Computed values

## hydrogen interstitial near the heterointerface of an amorphous Al2O3 film on amorphous InGa3Zn2O8, d = 4.0 Å from interface 1 into a-InGa3Zn2O8, bonding: 1 O (q = +1), 1 Ga + 1 Zn (q = -1)
HSE06 hybrid DFT results
remark: one site in one model; shallow levels aren't counted
thermodynamically stable charge state for all Fermi levels in the gap of amorphous InGa3Zn2O8: 1 e